Crystal  Symmetry  Case  Functional  Remark  HSE06 hole injection barrier from rutile TiO2 [eV]  Limiting carrier injection barrier from rutile TiO2 (HSE06) [eV]
TlCuO2  Cmcm, No. 63  (110) surface plane, against: TiO2  band alignment (HSE06, as a correction to r2SCAN+rVV10)  -  -3.41  -3.41
Rb3RhIrI9  P-6m2, No. 187  (10-10) surface plane, against: TiO2  band alignment (HSE06, as a correction to r2SCAN+rVV10)  about 0.5 eV more on a face of like energy  -2.59  -2.59